{"compound": "WMo2S5Te", "space_group": "Cm", "method": "DFT-r2SCAN", "directional harmonic mean hole mass ⟨1/mh*⟩⁻¹ [mₑ]": 0.846}
{"compound": "KCaBr3", "space_group": "Cmcm", "system": "-0.75% biaxial strain in the (001) plane", "method": "DD-r2SCANH", "calculated minimum direct energy gap [eV]": 7.412}
{"compound": "Mg2SSe", "space_group": "P-4m2", "system": "+1.5% biaxial strain in the (100) plane", "method": "M05", "calculated band gap Eg [eV]": 5.1}
{"compound": "MoBr3 (molybdenum bromide)", "space_group": "#12", "method": "PBEsol+DMFT", "largest screened d-shell local moment in the paramagnetic phase [μ_B]": 2.814, "largest equal-time local magnetic moment of any d shell [μ_B]": 3.034}
{"compound": "ZnSe (zinc selenide)", "space_group": "#136", "method": "Stillinger-Weber (force field)", "E − EZB [meV/atom]": 151.9}
{"compound": "InGaS2 (indium gallium sulfide)", "space_group": "#160", "system": "-3% isotropic strain within the (0001) plane", "method": "SevenNet-l3i5+D3(BJ) (machine-learned potential)", "ΔE vs. the undeformed cell [meV/atom]": 16.43, "mean in-plane normal stress in the tension-positive convention [GPa]": -3.930}
{"compound": "CdCrSn intermetallic", "space_group": "#129", "method": "DFT-HSE06", "magnetization M [μ_B/atom]": 0.0}
{"compound": "MoGeP", "space_group": "P4/nmm", "method": "PET-MAD-S 1.6 (machine-learned potential)", "ΔHf [eV atom⁻¹]": -0.1}
{"compound": "Ca2Zn4Al3Ga intermetallic", "space_group": "#21", "method": "DFT-PBEsol", "mass density [g/cm^3]": 4.402, "average nearest-neighbor distance [angstrom]": 2.629, "lattice parameter a [angstrom]": 5.750, "b lattice parameter [angstrom]": 11.23, "c-axis lattice parameter [angstrom]": 5.750, "Al–neighbour distance averaged over the 8 closest atoms [angstrom]": 2.729}
{"compound": "ferroelectric LiNbO3", "space_group": "R3c", "method": "LAK", "ΔHf [eV atom⁻¹]": -2.8, "experimental value": "formation enthalpy = -1338 kJ/mol"}
{"compound": "S8SnTiWZr", "space_group": "#2", "method": "DFT-PBEsol", "transverse sound velocity vt of the polycrystalline aggregate [km/s]": 2.384, "Debye temperature from elastic wave velocities [K]": 283.5}
{"compound": "BaSr3O4 (barium strontium oxide)", "space_group": "#65", "method": "TM", "calculated band gap Eg [eV]": 2.6}
{"compound": "CaZnP", "space_group": "C2/m", "system": "+1% uniaxial strain along [010]", "method": "DFT (LDA)", "ΔE vs. the undeformed cell [meV/atom]": 0.421, "longitudinal stress in uniaxial tension (+) or compression (−) [GPa]": 0.749}
{"compound": "Ca2Pd2Li", "space_group": "Immm", "method": "HISS", "density of states within about 0.2 eV of the Fermi energy [states/eV per atom]": 0.308}
{"compound": "ZrTaSi2", "space_group": "P21/m", "method": "DFT-HSE06", "remark": "without LO-TO splitting", "highest optical phonon frequency at Γ [cm⁻¹]": 431}
{"compound": "Be5Ti intermetallic", "space_group": "#191", "method": "DFT-PBEsol", "remark": "without LO-TO splitting", "highest optical phonon frequency at Γ [cm⁻¹]": 778}